DFT results

When W2TiMoSe8 (Pmm2) is calculated with PBE+D3(BJ), the density of states N(E) averaged over approximately EF ± 0.4 eV is 0.318 states/eV per atom and the energy of mixing ΔE_mix (reference states: WMoSe4 and WTiSe4, both in space group Pmma) is 1.582 meV per atom.
We ran PBE+D3(BJ) on the (111) surface of cubic Ag2O (Pn-3m) (5.4 Å film) (remark: doubtful: it includes the strain energy of another functional's geometry) and found that its surface energy σ is 0.8 J m⁻².
We ran SevenNet-0 (machine-learned potential) on the (10-10) surface plane of trigonal Ti3CN2 (P-3m1, #164) (5.2 Å film) and found that its surface energy σ is 2.7 J m⁻².
We ran PBEsol on the (11-20) surface of Sr2N (R-3m) (3.8 Å film) and found that its surface energy σ is 0.5 J m⁻².
We ran PBE on the (001) surface of TiGe2O6 (C2) (11.7 Å film) and found that its IP is 8.2 eV.
When neutral V_Al in tetragonal AlLaO3 (I4/mcm, #140) (40-atom cell, from the pure elements) is calculated with PET-OMat-S (machine-learned potential), the formation energy E_f is 11.5 eV.
When the (111) surface of α′-Ag3In (Pm-3m) (7.3 Å film) is calculated with PET-OMAD-S (machine-learned potential), the surface energy σ is 0.8 J m⁻².
We ran LDA on calcite-type GaBO3 and found that its computed maximum bandgap in the neighbourhood of the Fermi energy is 4.061 eV and its computed energy gap between occupied and unoccupied states is 4.061 eV.